[MACE-MPA-0 (machine-learned potential)] Mg3AlGaS6 [R3m]: energy of formation = -1.06 eV per atom
[LDA] Ta3VNb2Ru2 [Fmmm] (remark: doubtful: it includes the strain energy of another functional's geometry): energy of formation = -0.23 eV per atom
[LDA] Nb3Al5 [Cmmm]: energy of formation = -0.31 eV per atom
[LAK] LiBaAlSb2 [I-4m2] (remark: doubtful: it includes the strain energy of another functional's geometry): energy of formation = -0.70 eV per atom
[PBEsol] AgAl3As2Te2 [P-4m2]: energy of formation = -0.34 eV per atom
[LDA] LiCaCoH6 [F-43m]: energy of formation = -0.60 eV per atom
[HSE06] HfTiAl4 [F-43m]: energy of formation = -0.43 eV per atom
[PET-OMAD-S (machine-learned potential)] CdZn4S3Te2 [R3m]: energy of formation = -0.57 eV per atom
[LAK] Ga4Al2N3As3 [P-4m2] (remark: doubtful: it includes the strain energy of another functional's geometry): energy of formation = -0.35 eV per atom
[rSCAN] Ag3Ge [Pm-3m] (remark: doubtful: it includes the strain energy of another functional's geometry): energy of formation = 0.15 eV per atom
[OFR2] NaTi2BiO6 [R3] (remark: doubtful: it includes the strain energy of another functional's geometry): energy of formation = -2.54 eV per atom
[r²SCAN] Ga4Sn2TeS [I-4]: energy of formation = -0.22 eV per atom